Task: estimate the r2SCAN meta-GGA result for NbCuAg(11-22) (#187).
Answer: workfunction 4.28 eV

Task: estimate the r2SCAN meta-GGA result for PrRhGe<sub>2</sub>(111) (#63).
Answer: workfunction 3.72 eV

Task: estimate the r2SCAN+rVV10 result for the (20-23) surface of BaCuSi (P63/mmc).
Answer: workfunction 2.49 eV

Q: What does r2SCAN meta-GGA give for WNiPt(013) (#62) (spin polarisation off)?
A: The workfunction is 5.13 eV.

Task: estimate the r2SCAN meta-GGA result for the (210) surface of B20 PtAl (P213).
Answer: workfunction 4.94 eV

Task: estimate the r2SCAN+rVV10 result for RhZn<sub>2</sub>Ga(001) (#67).
Answer: workfunction 4.46 eV

Q: What does r2SCAN meta-GGA give for Hf<sub>3</sub>Ge<sub>2</sub>B<sub>4</sub>(0001) (#164)?
A: The workfunction is 4.98 eV.

Q: What does r2SCAN meta-GGA give for TaAl<sub>2</sub>B<sub>4</sub>(0001) (#166)?
A: The workfunction is 4.41 eV.

Task: estimate the r2SCAN+rVV10 result for Rb<sub>3</sub>Zr<sub>8</sub>W<sub>44</sub>Bi<sub>8</sub>(001) (#123).
Answer: workfunction 2.35 eV

Task: estimate the r2SCAN meta-GGA result for YTaN<sub>2</sub>(10-12) (#194).
Answer: workfunction 3.41 eV

Task: estimate the DFT (PBEsol) result for ThZrBi(112) (#139).
Answer: workfunction 3.62 eV

Q: What does r2SCAN meta-GGA give for the (101) surface of FeCoP (Pnma)?
A: The workfunction is 4.51 eV.

Q: What does DFT (PBEsol) give for LiPt<sub>2</sub>Be(210) (#225)?
A: The workfunction is 4.08 eV.

Q: What does r2SCAN meta-GGA give for TbFeAl<sub>2</sub>(041) (#63)?
A: The workfunction is 3.73 eV.

Task: estimate the r2SCAN meta-GGA result for TiFeOsSi(110) (#216) (spin polarisation off).
Answer: workfunction 4.49 eV

Task: estimate the r2SCAN meta-GGA result for the (331) surface of IrSi2 (Fm-3m).
Answer: workfunction 4.94 eV

Q: What does r2SCAN meta-GGA give for the (12-38) surface of Cu6GaGe (R-3m)?
A: The workfunction is 4.64 eV.

Q: What does r2SCAN meta-GGA give for RhIrP(110) (#129)?
A: The workfunction is 5.03 eV.

Task: estimate the r2SCAN meta-GGA result for Ta<sub>9</sub>Zn<sub>2</sub>(001) (#2).
Answer: workfunction 4.66 eV

Task: estimate the r2SCAN meta-GGA result for Zr<sub>3</sub>Si<sub>2</sub>(111) (#127).
Answer: workfunction 4.05 eV

Q: What does r2SCAN meta-GGA give for TaIrB(101) (#62)?
A: The workfunction is 4.94 eV.

Q: What does r2SCAN meta-GGA give for the (0001) surface of YZnGaGe (P-3m1)?
A: The workfunction is 4.46 eV.

Q: What does r2SCAN meta-GGA give for RbLaIr<sub>4</sub>Si<sub>4</sub>(001) (#123)?
A: The workfunction is 0.84 eV.

Task: estimate the r2SCAN meta-GGA result for the (001) surface of MgTa4C5 (I4/m).
Answer: workfunction 3.82 eV